DFT results

Crystal  Space group  Case  Theory  Remark  Result
La3Au3As2PH3  R3  -  PBEsol+D3(BJ)  -  mean atomic volume 17.0 Å^3/atom
sodium hexafluorostannate (Na2SnF6)  P-31m  -  HSE06  -  calculated largest energy gap near the Fermi level 7.741 eV; calculated occupied-unoccupied gap 7.741 eV
Sc5Sb4Se  Immm  neutral Se on the Sb site (site 1 of 2), 30-atom simulation cell, with respect to the elemental phases  HSE06  doubtful: it includes the strain energy of another functional's geometry  formation energy E_f -1.05 eV
titanium nickel phosphide TiNiP  Pnma  Co-on-Ni substitution, 1/8 substitution  r2SCAN  -  energy of substitution 0.04 eV